First-principles data

SiMe3(NMe2) adsorbed on Si(111), with one F on each top Si atom, coverage 0.87 per nm², intact | r²SCAN+rVV10 (remark: the gap nearly closes, so it's sensitive to the cell and method; an idealized termination) | deformation energy of the surface: 0.00 eV | deformation energy of the adsorbate: 0.00 eV | interaction energy of the deformed adsorbate and surface: -0.38 eV | nonlocal dispersion term of the adsorption energy: -0.30 eV
CHF3 adsorbed on fluorinated bixbyite Y2O3(111), with 3.1 bridging F per nm², coverage 0.52 per nm², intact | r²SCAN+rVV10 | deformation energy of the surface: 0.04 eV | deformation energy of the adsorbate: 0.03 eV | interaction energy of the deformed adsorbate and surface: -0.73 eV | nonlocal dispersion term of the adsorption energy: -0.20 eV | zero-point energy change on adsorption: 0.02 eV | highest harmonic wavenumber of the adsorbate: 3147 cm-1